Computed values

a free-standing (111) film of 6 cation layers cut from monoclinic (P21/c) ZrO2, bare, doped with 2 N for O and 1 O vacancy per 49 Å² cell, dopants in the middle layers by LDA on r2SCAN+rVV10 geometries (remark: not checked against measurements) -> reaction energy for N doping by NH₃ with H₂O given off 3.163 eV per N, unsigned change in vacuum-level step relative to the undoped film 0.00 eV
gaseous AlMe2(NH3), name: amminedimethylaluminium by binary-encounter-Bethe (BEB) theory on G0W0 levels//ωB97X-D3(BJ) (remark: this method missed its lab check) -> peak electron-impact total ionization cross section (TICS) 14.3 Å²
MeOH adsorbed on bare amorphous Al2O3, non-dissociative adsorption, θ = 0.90 nm⁻² by RPBE-D3//r2SCAN+rVV10 (remark: not checked against measurements; one small patch, and a learned potential made the glass; at best metastable, as a reacted form is lower in r2SCAN+rVV10) -> adsorption energy E_ads (negative = exothermic) -1.23 eV
a 6-atom Co cluster on α-cristobalite SiO2(101) with 2.4 OSiMe3 and 2.4 OH per nm², lowest form found, unreacted with the surface by rev-vdW-DF2 (remark: the same calculation in r2SCAN+rVV10 missed its lab check; may include a change of the surface itself; an atom lies within the surface; includes the cost of raising sunken adatoms to the surface; a lower flat form between the capping groups may have been missed; rests on an intact structure that is metastable against reacting with the surface; the flat form may be barely stable, or a saddle; the flat form isn't level) -> energy released per atom when isolated adatoms aggregate into the cluster (positive if exothermic) 2.35 eV, single-atom removal energy, referenced to an isolated adatom on the surface 3.49 eV
Ir(cyclo[C(CH₂)CHCHCHCH])(a) → Ir(a) + cyclo[C(CH₂)CHCHCHCH](a) on the Ir(211) facet precovered by O at 3.7 per nm², surface cell area 1.09 nm² by optB88-vdW//rev-vdW-DF2 (remark: this method puts whole depositions too far uphill) -> ΔE_rxn (species adsorbed separately) 0.50 eV
(110)-oriented germanium with hydrogen surface termination outside the reaction site, band of the bend of GeH bonded to three Ge (4 modes per cell) beside the reacting site before the step B2H6(g) → BH3* + BH3(g) (at two bonded surface atoms (bare Ge and bare Ge)), cell area 1.4 nm² by DFT (PBEsol) (remark: not checked against measurements) -> infrared intensity per cell for polarization perpendicular to the surface 1.6 km/mol
amorphous Ga-Zn-O with Ga:Zn = 1:2, O atom (bonded to 1 Ga and 3 Zn; 3.09 Å from the defect) at interstitial H (charge -1; as a hydroxyl; nearest metals Ga at 2.5 Å, Zn at 2.6 Å, Zn at 2.7 Å, Zn at 2.8 Å and Ga at 2.8 Å) by r2SCAN meta-GGA (remark: not checked against measurements; a learned potential made the glass; metals trap two of the electrons, and in HSE06 such forms are almost never as stable as charge +1; without the cell's charged background, about 0.2 eV higher per unit of positive charge; with the core hole its sign may differ) -> initial-state O 1s core-level binding energy shift relative to the O average in the defect-free film 0.77 eV, initial-state O 1s core-level binding energy shift relative to the same atom in the defect-free structure 0.08 eV
a free-standing (100) film of 6 cation layers cut from antipolar orthorhombic (Pbca) Hf0.5Zr0.5O2, indexed on a 10.0 × 5.2 × 5.1 Å cell, Hf and Zr in alternate planes, with 1 HCl taken up on each face per 27 Å² cell by LDA on r2SCAN+rVV10 geometries (remark: not checked against measurements; the bare film is only metastable) -> reaction energy per HCl taken up by the bare film (negative if exothermic) -2.328 eV
near-interface B_C at a C dangling-bond site (Si_3 back-bonds) in the Al₂O₃ on 4H-SiC(0001) system, interface 2 (Al₂O₃ on the carbon face, (0001̄), of 4H-SiC), 1.1 Å into the 4H-SiC by HSE06 hybrid DFT (remark: one site in one model) -> total spin magnetization in charge state 0 0.00 Bohr magnetons, shortest bond length of the B atom, to Si, charge state 0 1.920 Å, IAO-based partial atomic charge on B at total charge 0 -0.57 e
the aqueous oxidation of the Si-H bond of Si(SiH3)F2-H (a cluster model of silicon) by H2O2 with F⁻, 3 further explicit waters, etchant at 1 mol/L, its parts already together, multistep oxidation by PBE0-D3(BJ)/SMD//B3LYP-D4 (remark: this method missed its lab check) -> activation free energy at 25 °C (largest rise from the reactants or any earlier minimum, on or off the pathway) 58.4 kJ/mol, common logarithm of the transition-state theory (TST) rate per bond per second with 1 molar pre-associated etchant at 25 °C 2.6
Ta substituting for Si at the Σ5 (310)[001] symmetric tilt grain boundary in fluorite NiSi₂, Γ = 1/0.92 atoms/nm² by DFT (PBEsol) (remark: not checked against measurements; the solute relaxes over 1 Å off that site) -> segregation energy from its most stable form, off the lattice sites beside an empty Si site, in bulk NiSi2 (negative if bound) (most stable site) -1.16 eV
amorphous GeSe₂ network, one Ne atom, at one cell's bottleneck, in a ring of 11 Ge and 11 Se atoms, centred 2.49 Å from the nearest atom of the undisturbed glass, closest contact Ne to Se 2.75 Å by r2SCAN+rVV10 (remark: not checked against measurements; a learned potential made the glass; the top is approximate, as no saddle converged) -> Ea for permeation (highest transition state on the easiest route through the glass vs. the free gas) 0.26 eV, percolation barrier for diffusion through the glass, measured from the deepest site 0.38 eV, zero-point vibrational energy correction to the permeation barrier height 0.02 eV
amorphous oxide with a metal composition of In:Ga:Zn = 2:3:1, 12 O atoms (those within 4 Å of the defect) at an O vacancy holding one H (charge +1; as H on metal; the missing O was bonded to 2 Ga and 1 Zn; nearest metals Ga at 1.7 Å, Zn at 2.2 Å, Ga at 2.2 Å, Zn at 2.8 Å and Ga at 3.2 Å) by r2SCAN meta-GGA (remark: not checked against measurements; a learned potential made the glass; includes a lasting rearrangement of the glass; without the cell's charged background, about 0.2 eV higher per unit of positive charge) -> average initial-state O 1s core-level binding energy shift relative to the same atoms in the defect-free structure 0.31 eV
(Sc, P):HfO₂, antipolar orthorhombic Pbca, Sc/(all cations) = 9.38%, P/(all cations) = 9.38%, fully relaxed Hf₂₆Sc₃P₃O₆₄ supercell, one special quasi-random structure by DFT-LDA (remark: not checked against measurements) -> relative energy with respect to the ferroelectric Pca2_1 phase 12.5 meV per formula unit
HfO₂(1̄11) (monoclinic, fluorinated, F coverage 18.3 nm⁻²), C atom (bonded to 3 H and Al; one of 2 alike) of intact adsorbed AlMe2Cl, at a coverage of 0.76/nm² by HSE06 ΔSCF on r2SCAN+rVV10 geometries (remark: not checked against measurements; the surface is metastable, as it has a lower form; a bond of the surface opens) -> C 1s core-electron binding energy shift (ΔCEBE) relative to C attached to 3 H and Al in an isolated (CH3)2AlCl molecule -1.04 eV
CH₃CH₂OH adsorbed on the Mo(110) surface precovered with 2.7 × 10^14 CH₂CHCH₂/cm², surface cell area 1.12 nm² by rev-vdW-DF2 -> d(O_ads–Mo_surf), shortest 2.35 Å, longest C–H bond in the adsorbed species 1.11 Å, carbon–carbon bond length in the adsorbate 1.51 Å, C–O bond length in the adsorbate 1.46 Å, O–H bond length in the adsorbate 0.99 Å
ScN in Fm-3m, in tension along [110], other stresses relaxed by r2SCAN meta-GGA (remark: past the first instability in r2SCAN; on a coarse k-mesh that may miss the band edges) -> bandgap at the r2SCAN peak stress 0.00 eV
Si on Co sites at the coincidence-matched Ru(0001)/B20 CoSi(001) interface, antisite density one per 0.96 nm², 5:15 coincidence cell, 11.6° rotation, Ru strained by 2.5% and -1.4% by r2SCAN meta-GGA (remark: not checked against measurements; an idealized interface, with no sites tried inside the Ru; r2SCAN probably overstates its magnetism; the host has moments that may be an artifact; the interface was relaxed in a higher electronic state; the conductor would break within itself first) -> surface segregation energy of an antisite defect in bulk CoSi to the CoSi fracture surface, negative if bound -2.15 eV
amorphous InGaZnO₄ network, reaction In-O + H2S → In-SH + H-O of one molecule with one In-O bond, d(In–O) = 2.19 Å, chosen as typical, attacked InO_6 site, leaving O coordinated by 4 In (108°, 112°, 139° to the bond), clean host, no molecule yet by r2SCAN+rVV10 (remark: a learned potential made the glass) -> partial charge of the attacked indium from Bader analysis 1.96 e, q_Bader(leaving O) -1.28 e
hexagonal osmium (Os) in P6₃/mmc, Cᵢ migration, at the top of the highest barrier on the 3D diffusion pathway, 3 Os neighboring C by r2SCAN meta-GGA -> energy ħω of the lower of the two C modes transverse to the diffusion path (frozen lattice) 107 meV, higher vibrational energy ħω of C perpendicular to the migration path (host atoms fixed) 114 meV
InGaZnO4 (R3m) with Ge on 4% of the In sites (4.9×10²⁰ cm⁻³), crystal with Ga and Zn in separate layers, periodic array of neutral dopants, at the undoped r2SCAN lattice, no spin-orbit coupling by LAK on r2SCAN geometries (remark: the same calculation in HSE06 missed its lab check) -> theoretical bandgap shift of the undoped host with the same number of added electrons and a uniform compensating background 0.006 eV, optical band gap widening (undoped host, same electron concentration, jellium background) 0.773 eV, optical effective mass of the undoped host with the same number of electrons added in a jellium background 0.359 mₑ, intraband plasma frequency of the pure host at equal electron doping with a homogeneous neutralizing background 1.37 eV
Si(100)-(2×1):F with F–Si–Si–F dimers, N atom (bonded to 2 C and Zr; one of 3 alike) of intact adsorbed Zr(NMe2)4, at a coverage of 0.85/nm² by r2SCAN ΔSCF on r2SCAN+rVV10 geometries (remark: its lab check passed, but had no case like this; at best metastable, as a reacted form is lower) -> N 1s BE (vs. E_vac of the adsorbate-free surface, one-point calibration to experiment) 403.62 eV
wurtzite-phase Al₀.₆₇Sc₀.₃₃N in which arsenic occupies 8.33% of the anion positions, fully relaxed Al₃₂Sc₁₆N₄₄As₄ supercell, one special quasi-random structure by HSE06 hybrid DFT (remark: this method missed its lab check) -> theoretical VBM–CBM gap (counting any defect levels) 2.7 eV
single Co adatom on Re(1 ML, pseudomorphic)/Ru(0001) by transition-state theory on PBEsol with r2SCAN+rVV10's prefactor (remark: not checked against measurements; the added element's arrangement is assumed) -> site-to-site jump frequency per path along the easiest direction at 25 °C 5e+06 s⁻¹, site-to-site jump frequency per path along the easiest direction at 100 °C 7.1e+07 s⁻¹, site-to-site jump frequency per path along the easiest direction at 250 °C 1.5e+09 s⁻¹, site-to-site jump frequency per path along the easiest direction at 400 °C 7.9e+09 s⁻¹